[PET-OMAD-S (machine-learned potential)] σ-AlTa₂ (P4₂/mnm, tetragonal): volume per atom = 16.7 Å3/atom
[DFT (PBE)] IrCu (P-6m2), +2.25% biaxial strain in the (0001) plane: volume per atom = 13.9 Å3/atom